| crystal | space group | system | theory | remark | result |
|---|---|---|---|---|---|
| Ga₃N₂As | Imm2 | (100) face, film thickness 3.4 Å | PBEsol | - | surface energy per unit area 0.6 J m⁻² |
| PdPt₂Ni₁₂ | C2/m | - | MACE-MPA-0 (machine-learned potential) | - | formation energy from the elements 0.0 eV atom⁻¹ |
| ScZnAlO4 | R3m | Cu substituting for Zn, 1 in 4 | PBE | - | theoretical max. energy gap near EF 2.216 eV; theoretical occupied-unoccupied gap 0.000 eV |
| GaAlSb2 | R3m | - | PBE | - | lattice parameter a 4.403 Å; lattice constant c 21.55 Å |
| IrPd₂NiGe₂ | P2₁/m | - | PBE | - | lattice parameter a 6.402 Å; b 3.766 Å; lattice constant c 7.436 Å; density 11.28 g/cc; average distance from each atom to its closest neighbor 2.417 Å; lattice parameter β (conventional cell) 90.04 deg |
| RuCoSi₂ | P2₁ | (001) face, film thickness 9.1 Å | r²SCAN | doubtful: it includes the strain energy of another functional's geometry | surface energy per unit area 2.2 J m⁻² |
| NaLiO | P6₃/mmc | neutral O self-interstitial, 24-atom simulation cell | HSE06@PBE | - | theoretical max. energy gap near EF 4.954 eV; theoretical occupied-unoccupied gap 4.954 eV |
| MgScGaO₄ | R3m | (112̄0) face, film thickness 4.9 Å | PBEsol | - | E_vac − E_VBM 5.6 eV |
| MnNiP | Pnma | (010) face, film thickness 3.4 Å | PBE | - | density of states within about 0.2 eV of the Fermi energy 0.711 states/eV per atom; spin polarization around the Fermi energy -13.99 %; highest spin moment of any atom 3.268 μ_B |
| In₃AsSb₂ | I4̄m2 | (100) face, film thickness 9.1 Å | LAK | - | electron affinity (EA) 3.8 eV |
| CsKBr₂ | R3̄m | (112̄0) face, film thickness 5.0 Å | SCAN | - | E_vac − E_VBM 6.0 eV |
| TaNb₃CN₃ | Pmm2 | - | PBEsol | - | formation energy from the elements -1.1 eV atom⁻¹ |
| SnSiO4 | P2 | - | SevenNet-0+D3(BJ) (machine-learned potential) | - | cell volume per atom 15 Å^3/atom |
| Ag₂Tl₂AsCl | Pmn2₁ | (100) face, film thickness 4.6 Å | PBE | - | surface energy per unit area 0.1 J m⁻² |
| CeMg2Si2-type BaPd₂As₂ | - | neutral Pd-site vacancy, 30-atom simulation cell | PBE | doubtful | density of states within about 0.4 eV of the Fermi energy 0.392 states/eV per atom |
| TiTaSi₂ | P6̄m2 | neutral Ta-site vacancy, 36-atom simulation cell, with respect to the elemental phases | PET-MAD-S 1.6 (machine-learned potential) | - | defect formation energy 2.3 eV |